First-principles data

We ran DFT-r2SCAN on the neutral point defect Va_Ni in hexagonal MoPt3Ni3 (No. 176) (supercell of 28 atoms) and found that its density of states within about 0.4 eV of the Fermi level is 0.914 states/eV per atom.